{"formula": "GeO2 on Ge(001) (model 2)", "case": "mean line of the regular Ge atoms inside the amorphous GeO2 in a stack", "xc": "r²SCAN ΔSCF on HSE06 geometries", "remark": "one small model of the interface; includes this model's interface dipole", "core-level Ge 2p binding-energy shift (relative to the mean line inside the Ge) [eV]": 2.20}